Computed values

Within r²SCAN, hexagonal AlIr3Pr2(11-22) surface (P6_3/mmc, #194) is found to have an E_surf of 1.58 J m-2.
Ba16MnZr7O32 (P4/mmm) was studied in r²SCAN0, where its mean atomic volume equals 16.4 Å^3/atom.
orthorhombic Sc3Se2S (Immm, #71) was studied in r²SCAN, where its bulk modulus B_0 equals 90 GPa.
Within r²SCAN, cubic In2Sr6O (Fm-3m, #225) is found to have a formation enthalpy of -0.91 eV atom⁻¹.